Simulation summary

When a Cl atom (bonded to Ti, and to Mo of the surface; one of 2 alike) of intact adsorbed TiCl4 on bare Mo(110) (coverage 0.89 per nm²) is calculated with r²SCAN on r²SCAN+rVV10 geometries (remark: partly dissociated, with a bond stretched by over 18%; at best metastable, as a reacted form is lower), the Cl Bader charge (ground state) is -0.67 e, the atoms-in-molecules (AIM) charge on Cl with the core vacancy present and its charge counted is -0.07 e and the adsorbate Bader electron gain in the core-hole state (overstates charge transfer) is 0.61.

When a Cl atom (in Cl2MoO; bonded to Mo) of the adsorbed product of the step O-MoOCl3* + H → O-MoOCl2* + HCl (earlier: MoOCl4 binds at O-H and loses Cl as HCl) on α-cristobalite SiO2(101) surface with 4.9 single silanol groups per nm² (surface coverage 0.61 nm⁻²) is calculated with r²SCAN on r²SCAN+rVV10 geometries (remark: the product may have lower forms), the Cl Bader charge (ground state) is -0.50 e, the atoms-in-molecules (AIM) charge on Cl with the core vacancy present and its charge counted is 0.12 e and the adsorbate Bader electron gain in the core-hole state (overstates charge transfer) is 0.19.

When a Cl atom (bonded to Ta; Cl-Ta 2.30 Å) of intact adsorbed TaCl5 on unpassivated silicon (100) in the p(2×2) tilted-dimer structure (surface coverage 0.85 nm⁻²) is calculated with r²SCAN on r²SCAN+rVV10 geometries (remark: partly dissociated, with a bond stretched by over 18%; at best metastable, as a reacted form is lower; less sure, as electrons probably drifted into a level that the hole pulls down; a charge-transfer final state, so the main line may lie higher), the atoms-in-molecules (AIM) charge on Cl with the core vacancy present and its charge counted is 0.09 e and the adsorbate Bader electron gain in the core-hole state (overstates charge transfer) is 0.57.

We ran r²SCAN on r²SCAN+rVV10 geometries on a Cl atom (in AlCl2; bonded to Al, and to Rh of the surface) of the adsorbed product of the step AlCl3 → AlCl2* + Cl* on pristine Rh(111) (surface coverage 1.01 nm⁻²) (remark: the product may have lower forms) and found that its Cl Bader charge (ground state) is -0.67 e, its atoms-in-molecules (AIM) charge on Cl with the core vacancy present and its charge counted is -0.08 e and its adsorbate Bader electron gain in the core-hole state (overstates charge transfer) is 0.56.

We ran r²SCAN on r²SCAN+rVV10 geometries on a Cl atom (bonded to Al; one of 3 alike) of gaseous aluminium trichloride (AlCl3) (molecule in vacuo) and found that its Cl Bader charge (ground state) is -0.78 e and its atoms-in-molecules (AIM) charge on Cl with the core vacancy present and its charge counted is 0.06 e.

We ran r²SCAN on r²SCAN+rVV10 geometries on a Cl atom (in Cl2HSi; bonded to Si; one of 2 alike) of reacted SiHCl3 (split into Cl2HSi (on Ge) and Cl (on Si)) on p(2×2) asymmetric-dimer phase of clean Si0.5Ge0.5(100) (surface coverage 0.82 nm⁻²) (remark: one random arrangement of the alloy; other products may be lower) and found that its Cl Bader charge (ground state) is -0.76 e, its atoms-in-molecules (AIM) charge on Cl with the core vacancy present and its charge counted is -0.02 e and its adsorbate Bader electron gain in the core-hole state (overstates charge transfer) is 0.34.

We ran r²SCAN on r²SCAN+rVV10 geometries on a Cl atom (bonded to Mo; accepting an H bond from O) of intact adsorbed MoO2Cl2 on amorphous HfO2 with 6.7 OH per nm² (coverage 0.84 per nm²) (remark: one small patch, and a learned potential made the glass) and found that its Cl Bader charge (ground state) is -0.62 e, its atoms-in-molecules (AIM) charge on Cl with the core vacancy present and its charge counted is 0.05 e and its adsorbate Bader electron gain in the core-hole state (overstates charge transfer) is 0.18.

When a Cl atom (in Cl3Hf; bonded to Hf; Cl-Hf 2.42 Å) of the adsorbed product of the step O-H* + HfCl4 → O-HfCl3* + HCl on amorphous Al2O3 with a surface OH density of 7.2 nm⁻² (surface coverage 0.90 nm⁻²) is calculated with r²SCAN on r²SCAN+rVV10 geometries (remark: one small patch, and a learned potential made the glass; the surface is metastable, as it has a lower form; the product may have lower forms), the Cl Bader charge (ground state) is -0.68 e, the atoms-in-molecules (AIM) charge on Cl with the core vacancy present and its charge counted is 0.04 e and the adsorbate Bader electron gain in the core-hole state (overstates charge transfer) is 0.18.

When a Cl atom (in Cl4Mo; bonded to Mo, and to Al and Ru of the surface) of reacted MoCl5 (split into Cl4Mo (on Al and Ru) and Cl (on Al and Ru)) on bare RuAl(110) (coverage 1.00 per nm²) is calculated with r²SCAN on r²SCAN+rVV10 geometries (remark: other products may be lower), the Cl Bader charge (ground state) is -0.67 e, the atoms-in-molecules (AIM) charge on Cl with the core vacancy present and its charge counted is -0.09 e and the adsorbate Bader electron gain in the core-hole state (overstates charge transfer) is 0.59.

When a Cl atom (bonded to Al, and to Ir of the surface) of intact adsorbed AlCl3 on O-covered Ir(111) (0.25 ML, fcc sites, 2×2) (surface coverage 0.98 nm⁻²) is calculated with r²SCAN on r²SCAN+rVV10 geometries, the Cl Bader charge (ground state) is -0.61 e, the atoms-in-molecules (AIM) charge on Cl with the core vacancy present and its charge counted is -0.04 e and the adsorbate Bader electron gain in the core-hole state (overstates charge transfer) is 0.41.

We ran r²SCAN on r²SCAN+rVV10 geometries on a Cl atom (bonded to Si of the surface; one of 2 alike) of reacted WCl6 (split into Cl4W (on Ni and Si) and 2 × Cl (on Si)) on bare Pnma-NiSi(010) (shortest cell edge along b) (surface coverage 0.89 nm⁻²) (remark: the thin slab distorts; the surface is metastable, as it has a lower form; other products may be lower) and found that its Cl Bader charge (ground state) is -0.74 e, its atoms-in-molecules (AIM) charge on Cl with the core vacancy present and its charge counted is -0.07 e and its adsorbate Bader electron gain in the core-hole state (overstates charge transfer) is 0.49.

When a Cl atom (bonded to B, and to 2 Ru of the surface) of intact adsorbed BCl3 on Ru(0001) surface with a 1/4 ML p(2×2) oxygen adlayer in hcp hollow sites (surface coverage 0.99 nm⁻²) is calculated with r²SCAN on r²SCAN+rVV10 geometries (remark: at best metastable, as a reacted form is lower), the Cl Bader charge (ground state) is -0.54 e, the atoms-in-molecules (AIM) charge on Cl with the core vacancy present and its charge counted is -0.04 e and the adsorbate Bader electron gain in the core-hole state (overstates charge transfer) is 0.63.

When a Cl atom (in a molecule with no bond to the surface; bonded to 2 F) of intact adsorbed ClF3 on pristine am-InGaZnO4 surface (surface coverage 0.86 nm⁻²) is calculated with r²SCAN on r²SCAN+rVV10 geometries (remark: one small patch, and a learned potential made the glass; partly dissociated, with a bond stretched by over 18%; at best metastable, as a reacted form is lower), the Cl Bader charge (ground state) is 1.20 e.

We ran r²SCAN on r²SCAN+rVV10 geometries on a Cl atom (bonded to Si) of intact adsorbed SiH3Cl on pristine Cu(111) (surface coverage 1.14 nm⁻²) (remark: at best metastable, as a reacted form is lower) and found that its Cl Bader charge (ground state) is -0.74 e, its atoms-in-molecules (AIM) charge on Cl with the core vacancy present and its charge counted is -0.08 e and its adsorbate Bader electron gain in the core-hole state (overstates charge transfer) is 0.62.

We ran r²SCAN on r²SCAN+rVV10 geometries on a Cl atom (in AlCl2H5HfN3; bonded to Al; accepting 2 H bonds from N) of the adsorbed product of the step Hf-N-H* + AlCl3 → Hf-N-AlCl2* + HCl (earlier: HfCl4 binds at N-H and loses Cl as HCl, then NH3 replaces the grafted group's Cl with NH2, releasing HCl (three times)) on β-Si3N4(0001) with 6.0 NH2 and 6.0 NH per nm² (coverage 0.67 per nm²) (remark: the product may have lower forms) and found that its Cl Bader charge (ground state) is -0.83 e, its atoms-in-molecules (AIM) charge on Cl with the core vacancy present and its charge counted is -0.01 e and its adsorbate Bader electron gain in the core-hole state (overstates charge transfer) is 0.12.